Crystal  Space group  Theory  Imaginary part of the dielectric constant due to interband transitions at 3 eV  Imaginary part of the dielectric constant due to interband transitions at 5 eV
VMoGaC  P6_3mc  r²SCAN  20  12